DFT results

| Formula | Space group | Theory | V/N [Å³ per atom] |
|---|---|---|---|
| In₃P₂As | #21 | r2SCAN+SOC | 26.6 |
| Na₂In₃Br₅ | #12 | PET-MAD-S 1.6 (machine-learned potential) | 32.1 |